With transition-state theory on optB88-vdW//r²SCAN+rVV10, we obtain for the reaction MoCl5 → MoCl5* (between the inhibitors) at a full inhibitor layer of acetylacetone (enol) (bound by Hacac → C5H7O2* + ½ H2; 2.5 per nm²) on clean (0001) surface of ruthenium (1.57 nm² cell, gas at 10 Pa) (remark: not checked against measurements; from a constrained structure, not a true saddle; the adsorbed precursor is ionized, so this holds only at about one per cell; the inhibitors move aside, over an unknown barrier; the top may be a constrained point on the way into the layer; with estimated vibrations) a log10 of the rate constant from the adsorbed state in s⁻¹ at 400 °C of 6.6.